DFT results

wurtzite GaN [P63mc], temperature: 500
functional: r²SCAN
lattice contribution to the c-axis thermal conductivity at 500 K from Boltzmann transport theory at the r2SCAN level: 125.42 W m-1 K-1